First-principles data

RPBE gives Mo1 O4 W1 (Cmmm, No. 65) (remark: doubtful: it includes the strain energy of another functional's geometry) an E<sub>form</sub> of -1.69 eV per atom.

PBE predicts that Ga2AlP2As (P3m1) (remark: doubtful) has a static dielectric constant κ of 12.8.